Computed values

r²SCAN+rVV10 run on x = 1.5 composition of a-SiOₓ modeled by Si44O66, one triplet O2 molecule, at one cell's lowest site, centred 2.82 Å from the nearest atom of the undisturbed glass, closest contact O to O 2.83 Å, at rest (remark: the glass is a bond-switching model; the search can miss sites where the gas takes an electron or reacts) finished: harmonic wavenumber of the guest with the glass held still (highest mode) = 1540 cm-1, harmonic wavenumber of the guest with the glass held still (2nd highest mode) = 200 cm-1, harmonic wavenumber of the guest with the glass held still (3rd highest mode) = 120 cm-1, harmonic wavenumber of the guest with the glass held still (4th highest mode) = 80 cm-1, harmonic wavenumber of the guest with the glass held still (5th highest mode) = 70 cm-1, harmonic wavenumber of the guest with the glass held still (6th highest mode) = 50 cm-1
r²SCAN+rVV10 run on non-crystalline GeSe2, one HCl molecule, at one cell's bottleneck, centred 2.19 Å from the nearest atom of the undisturbed glass, closest contact H to Se 2.04 Å, at the transition state (remark: a learned potential made the glass) finished: harmonic wavenumber of the guest with the glass held still (highest mode) = 2170 cm-1, harmonic wavenumber of the guest with the glass held still (2nd highest mode) = 500 cm-1, harmonic wavenumber of the guest with the glass held still (3rd highest mode) = 440 cm-1, harmonic wavenumber of the guest with the glass held still (4th highest mode) = 190 cm-1, harmonic wavenumber of the guest with the glass held still (5th highest mode) = 80 cm-1
r²SCAN+rVV10 run on non-crystalline As2Se3, one NH3 molecule, at one cell's bottleneck, centred 2.27 Å from the nearest atom of the undisturbed glass, closest contact H to Se 2.64 Å, at the transition state (remark: a learned potential made the glass; a lower path may be missing) finished: harmonic wavenumber of the guest with the glass held still (7th highest mode) = 430 cm-1, harmonic wavenumber of the guest with the glass held still (8th highest mode) = 300 cm-1, harmonic wavenumber of the guest with the glass held still (9th highest mode) = 210 cm-1, harmonic wavenumber of the guest with the glass held still (10th highest mode) = 120 cm-1, harmonic wavenumber of the guest with the glass held still (11th highest mode) = 120 cm-1
r²SCAN+rVV10 run on amorphous Y2Si2O7, one Ar atom, at one cell's lowest site, centred 2.46 Å from the nearest atom of the undisturbed glass, closest contact Ar to O 2.72 Å, at rest (remark: a learned potential made the glass; bonds of the glass change) finished: harmonic wavenumber of the guest with the glass held still (highest mode) = 190 cm-1, harmonic wavenumber of the guest with the glass held still (2nd highest mode) = 170 cm-1, harmonic wavenumber of the guest with the glass held still (3rd highest mode) = 150 cm-1